DFT results

The calcium-arsenic pair (Ca_Ga–As_N) in GaN (charge 0, spin 1/2, about C3v symmetry, nucleus: Ga with 4 N at 1.94 to 1.95 Å, 4.52 Å from the atom with the most spin, mean of 6 alike) was studied in DFT-HSE06, where its C_Q(⁶⁹Ga) equals 3.34 MHz, its quadrupolar asymmetry parameter η_Q equals 0.25, its ∫(ρ↑ − ρ↓) dV over the atom's Voronoi cell equals 0.001 electrons, its p contribution to the site's PAW-sphere spin magnetisation equals 0.001 electrons and its d-projected spin magnetization within the atom's PAW sphere equals 0.001 electrons.
AlFI2* → AlI2* + F* on the Al-terminated D0₂₃ ZrAl3(110) surface was studied in harmonic transition-state theory on RPBE//rev-vdW-DF2, where its log10 of the forward rate constant in s⁻¹ at 200 °C equals 8.9, its log10 of the forward rate constant in s⁻¹ at 300 °C equals 9.7, its log10 of the forward rate constant in s⁻¹ at 400 °C equals 10.2, its log10 of the reverse reaction rate per site in s⁻¹ at unit coverages and 300 °C equals 10.6 and its reactive sticking coefficient at 300 °C (log10) equals 0.0.
The reaction Si-O + NH3 → Si-NH2 + H-O of one molecule with one Si-O bond in TiSi2O6 with an amorphous structure (at one 1.64 Å bond chosen for a low-energy saddle point, where the Si under attack has 4 O neighbours and the leaving O has 1 Si and 1 Ti, its other bond lying at 140° to this one) was studied in r²SCAN+rVV10 (remark: barely checked against measurements; a learned potential made the glass; probably about 0.2 eV too low, to judge by coupled cluster on molecules; the search is unsure in glasses with a metal), where its E_TS (vs. free gas + empty glass) equals -0.18 eV.
Within optB88-vdW//rev-vdW-DF2, H2* → 2 H* on Rh(111) with 1.9 nm⁻² of preadsorbed hexafluoroacetylacetonate (1.57 nm² cell, hfac: hexafluoroacetylacetonate) (remark: not checked against measurements) is found to have a reaction energy with each species adsorbed separately of -0.41 eV.
The reaction Si-N + HBr → Si-Br + H-N of one molecule with one Si-N bond in amorphous Si4O5N2 (at one 1.73 Å bond picked as typical, with the attacked Si bonded to 2 O and 2 N, and the leaving N to 3 Si at angles of 107° and 129° to the bond) was studied in r²SCAN on r²SCAN+rVV10 geometries (remark: barely checked against measurements; a learned potential made the glass; probably about 0.2 eV too low, to judge by coupled cluster on molecules; the highest of 2 saddles; the attacked bond doesn't fully break), where its E_TS (vs. free gas + empty glass) equals 1.95 eV and its activation energy E_a from the lowest-energy pre-reaction state at the bond equals 2.05 eV.
polar orthorhombic Hf0.25Zr0.75O2 (space group 29) with cation-site Y at 12.5% and compensating O vacancies on 3.12% of the O sublattice (all stresses relaxed to zero, one SQS model Zr21Hf7Y4O62, homogeneous (not domain-wall) switching with polar and spacer layers swapped) was studied in r²SCAN+rVV10 (remark: a more distorted form of the stress-free polar phase is lower), where its mean displacement of the anion sublattice relative to the cation sublattice equals 0.458 angstrom and its effective anion charge averaged over the switching path equals -1.98 e.
A Cl atom (bonded to 2 F, and to O of the surface) of intact adsorbed ClF3 on (-111)-oriented monoclinic ZrO2 after surface hydroxylation (4.5 × 10¹⁴ OH/cm² in bridging sites) (surface coverage 0.75 nm⁻²) was studied in r²SCAN+rVV10 (remark: at best metastable, as a reacted form is lower), where its smallest bond length d(Cl–F) equals 1.75 angstrom, its longest Cl-F bond distance equals 1.76 angstrom, its adsorbate–surface Cl–O bond length equals 1.91 angstrom and its height relative to the topmost heavy atom of the surface before adsorption equals 1.0 angstrom.
A palladium-on-arsenic substitution (Pd_As) in monoclinic As2Se3 (at the 4e position coordinated by 3 Se atoms, mean bond length 2.42 Å, using elemental reservoirs) was studied in r²SCAN+rVV10 with HSE06 band edges (remark: not checked against measurements), where its E_form (E_F at midgap) equals 0.90 eV and its lowest-formation-energy charge state at midgap equals 0.00 e.
Within r²SCAN+rVV10 + transition-state theory with a kT/h prefactor, V_O defect in the interface region of a-HfO2 on a-SiO2, interface model 2 (0.6 Å into the amorphous SiO2 from interface 1, total charge 0, reaction: the O vacancy + H2 → 2 H on its cations) (remark: one path at one site in one model; the bonds that change differ from those named; not checked against measurements) is found to have a log10 k_f (k_f in s⁻¹, ZPE-corrected) at 125 °C of -15.3, a log10 k_f (k_f in s⁻¹, ZPE-corrected) at 400 °C of -3.5, a log10 of the backward rate constant in s⁻¹, including ZPE correction, at 125 °C of -18.5 and a log10 of the backward rate constant in s⁻¹, including ZPE correction, at 400 °C of -5.5.
The sulfur-magnesium pair (S_O–Mg_Hf) in baddeleyite-type HfO2 (charge -1, spin 1/2, on the O site with 3 Hf at a mean 2.08 Å, about C1 symmetry, nucleus: Mg with 4 O at 1.95 to 2.21 Å and 1 S at 2.36 Å, part of the defect, 2.36 Å from the atom with the most spin) was studied in DD-PBE0 on HSE06 geometries (remark: this charge is never the stable one; the isotropic part lacks core polarization), where its A_iso(²⁵Mg) equals -0.87 MHz and its b(²⁵Mg) = (A∥ − a)/2 equals -0.44 MHz.
Within PBEsol on HSE06 geometries, the yttrium-calcium pair (Y_Al–Ca_Al) in sapphire (Al2O3) (charge 0, spin 1/2, about C1 symmetry, nucleus: O with 2 Al at 1.84 to 1.91 Å, 1 Y at 2.10 Å and 1 Ca at 2.23 Å, 2.26 Å from the atom with the most spin) is found to have an isotropic ¹⁷O HFCC of -37.4 MHz, an A_dip(¹⁷O) (A∥ = A_iso + 2A_dip) of -40.8 MHz and a ∫(ρ↑ − ρ↓) dV over the atom's Voronoi cell of 0.256 electrons.
interstitial H near the interface of amorphous Al2O3 on ZnO(11-20) (distance 0.8 Å into ZnO from interface 1, bonding: 1 O at q = +1, 2 Zn at q = -1) was studied in TASK (remark: one site in one model; shallow levels aren't counted; its depth differs with its charge), where its charge state with the lowest formation energy at every Fermi level in the ZnO gap equals 1 e.